Simulation summary

Calculations on Cu diffusing by the vacancy mechanism in Ni-Al compound NiAl (space group Pm-3m) (replacing aluminum, with an aluminum-site vacancy as its partner) with RPBE on r²SCAN geometries (remark: the same calculation in r2SCAN missed its lab check) yield an extrinsic diffusion activation energy (fixed vacancy concentration) of 1.97 eV.
With r2SCAN meta-GGA, we obtain for Fe diffusing by the vacancy mechanism in titanium silicide TiSi2 (space group Fddd) (occupying the Ti lattice site, associated with a missing Ti atom, lattice constants in the order c > b > a) (remark: this method missed its lab check; an upper bound; a lower path may be missing) an extrinsic diffusion activation energy (fixed vacancy concentration) of 3.52 eV.